amorphous In-Ga-Zn oxide (In:Ga:Zn = 1:1:2), O atom (bonded to 1 In, 1 Ga and 1 Zn at 1.80 to 2.08 Å), defect-free, quenched sample 2 | r2SCAN with semicore states (remark: such values missed their lab check; a learned potential made the glass) | C_Q (e²qQ/h) of ¹⁷O: 5.21 MHz